Calculated properties

Q: What does r2SCAN+rVV10 give for As₂Au₃K₃ [R-3m, No. 166]?
A: The net magnetic moment μ is 0.00 μ_B/atom.

Q: What does r²SCAN give for GeIrLi [Fdd2, No. 43]?
A: The net magnetic moment μ is 0.00 μ_B/atom.

Task: estimate the r²SCAN result for GdGePt [P-6m2, No. 187] (remark: the magnetic order is undecided).
Answer: net magnetic moment μ 2.41 μ_B/atom

Q: What does PBE give for BiSbTi₆ [F4₁32, No. 210]?
A: The net magnetic moment μ is 0.00 μ_B/atom.

Q: What does PBE give for BBe₃Ir₂Rh₂ [Cmmm, No. 65]?
A: The net magnetic moment μ is 0.00 μ_B/atom.

Q: What does r²SCAN give for Fe₂GeN₃ [Cmc2₁, No. 36]?
A: The net magnetic moment μ is 0.00 μ_B/atom.

Task: estimate the PBE result for diiron triselenide (Fe₂Se₃) [Pmmn, No. 59].
Answer: net magnetic moment μ 0.00 μ_B/atom

Task: estimate the HSEsol result for Cl₉K₃Zr₂ [P6₃/m, No. 176].
Answer: net magnetic moment μ 0.00 μ_B/atom

Task: estimate the r2SCAN+rVV10 result for AuIn2SnP3 [P3m1].
Answer: net magnetic moment μ 0.00 μ_B/atom

Q: What does r2SCAN+U give for CoVO4 [C2]?
A: The net magnetic moment μ is 0.00 μ_B/atom.

Task: estimate the r2SCANh result for SrAlGeH [P-3m1].
Answer: net magnetic moment μ 0.00 μ_B/atom

Task: estimate the r2SCAN+rVV10 result for Tl4HgTe3 [I222].
Answer: net magnetic moment μ 0.00 μ_B/atom

Task: estimate the r2SCAN+U result for Fe₂MoO₆ [C2, No. 5].
Answer: net magnetic moment μ 0.00 μ_B/atom

Q: What does PBE give for CaNi₅ [P6/mmm, No. 191]?
A: The net magnetic moment μ is 0.38 μ_B/atom.

Q: What does r²SCAN give for BC₂Sc₂ [I4/mmm, No. 139]?
A: The net magnetic moment μ is 0.00 μ_B/atom.

Q: What does r2SCAN+rVV10 give for AgBiP₂Se₆ [R3, No. 146]?
A: The net magnetic moment μ is 0.00 μ_B/atom.